First-principles data

crystal  symmetry  system  method  remark  result
clean Mo(110) surface  -  C atom (bonded to 3 H and C) of intact adsorbed EtSH, adsorption density 0.89 nm⁻²  RPBE ΔSCF on r2SCAN+rVV10 geometries  not checked against measurements; at best metastable, as a reacted form is lower; the hole is probably overscreened in this small cell; a charge-transfer final state, so the main line may lie higher  core-level C 1s binding-energy shift (relative to C bonded to 3 H and C in gaseous EtSH, after adding the adsorbate-free surface's work function) -1.02 eV
alpha-quartz SiO2(0001) bearing 9.7 geminal silanol groups per square nanometer  -  C atom (bonded to 3 H and Al; one of 2 alike) of intact adsorbed AlMe2Cl, adsorption density 0.70 nm⁻²  PBEsol ΔSCF on r2SCAN+rVV10 geometries  not checked against measurements  core-level C 1s binding-energy shift (relative to C bonded to 3 H and Al in gaseous AlMe2Cl) -1.39 eV
surface-hydroxylated m-HfO2(-111) (2.3 OH_t and 2.3 OH_br per nm²)  -  C atom (in C5MoO5; bonded to O and Mo; C-O 1.14 Å, C-Mo 2.08 Å; one of 4 alike) of the adsorbed product of the step Mo(CO)6 → Mo(CO)5* + CO, adsorption density 0.76 nm⁻²  HSE06 ΔSCF on r2SCAN+rVV10 geometries  not checked against measurements; the product may have lower forms  core-level C 1s binding-energy shift (relative to C bonded to O and Mo in gaseous hexacarbonylmolybdenum) -1.15 eV
Ir(111) with a quarter monolayer of O adsorbed at fcc hollows in a (2×2) pattern  -  C atom (bonded to 3 H and C) of intact adsorbed Pt(MeCp)Me3, adsorption density 0.98 nm⁻²  RPBE ΔSCF on r2SCAN+rVV10 geometries  not checked against measurements  core-level C 1s binding-energy shift (relative to C bonded to 3 H and C in gaseous Pt(MeCp)Me3, after adding the adsorbate-free surface's work function) -0.10 eV
clean Ru(0001) surface  -  C atom (in C4H12N2Ti; bonded to 3 H and N; one of 4 alike) of the adsorbed product of the step Ti(NMe2)3* → Ti(NMe2)2* + NMe2* (earlier: Ti(NMe2)4 dissociates at its bond to NMe2), adsorption density 0.99 nm⁻²  RPBE ΔSCF on r2SCAN+rVV10 geometries  not checked against measurements; the product may have lower forms  core-level C 1s binding-energy shift (relative to C bonded to 3 H and N in gaseous Ti(NMe2)4, after adding the adsorbate-free surface's work function) -0.58 eV
model 2 of the polar SiO2/4H-SiC interfaces  -  C atom (bonded to 3 Si at 1.79 to 1.80 Å; 0.0 Å from the defect's centre; 0.8 Å into the 4H-SiC from the interface at the C face (000-1) of 4H-SiC) at a C dangling bond (backed by three Si) (charge -1; 0.8 Å into the 4H-SiC from the interface at the C face (000-1) of 4H-SiC) in a stack  HSE06 ΔSCF  atoms' shifts narrowly missed their lab check; one small model of the interface  core-level C 1s binding-energy shift (relative to the mean line inside the 4H-SiC without the defect) -1.99 eV
Si2N2O  Cmc21  C on N's site next to a vacancy of O, charge +1, atom: C with 3 Si at 1.67 to 1.77 Å, part of the defect  r2SCAN ΔSCF  such values missed their lab check  core-level C 1s binding-energy shift (relative to C on N's site at charge -1) 2.10 eV; initial-state part of the C 1s shift (relative to C on N's site at charge -1) 2.25 eV; final-state (screening) part of the C 1s shift (relative to C on N's site at charge -1) -0.15 eV
hydroxylated wurtzite ZnO(0001) (5.6 bridging OH/nm²)  -  C atom (in C3H9Si; bonded to 3 H and Si; one of 3 alike) of the adsorbed product of the step O-H* + SiMe3(NMe2) → O-SiMe3* + HNMe2, adsorption density 0.92 nm⁻²  r2SCAN ΔSCF on r2SCAN+rVV10 geometries  not checked against measurements; the slab has an unscreened polarization field; the product may have lower forms  core-level C 1s binding-energy shift (relative to C bonded to 3 H and Si in gaseous SiMe3(NMe2)) -1.87 eV; initial-state part of the C 1s shift (relative to C bonded to 3 H and Si in gaseous SiMe3(NMe2)) -0.61 eV; final-state (screening) part of the C 1s shift (relative to C bonded to 3 H and Si in gaseous SiMe3(NMe2)) -1.26 eV